Simulation summary

Calculations on a gallium–tungsten defect pair (Ga_{Hf}–W_{Hf}) in ordered Hf₀.₅Zr₀.₅O₂ (Pc) (polar orthorhombic phase, Hf and Zr in alternate (001) planes, charge -2, spin 3/2, about C1 symmetry, nucleus: W with 6 O at 2.05 to 2.20 Å, part of the defect and with the most spin) with r²SCAN on HSE06 geometries (remark: transition-metal guests' couplings missed their lab check; the orbital term is left out, and may be large; the isotropic part lacks core polarization; in a test radical the isotropic part was over 25% off the all-electron value) yield an axial hyperfine parameter b for ¹⁸³W (with A∥ = a + 2b) of -2.34 MHz.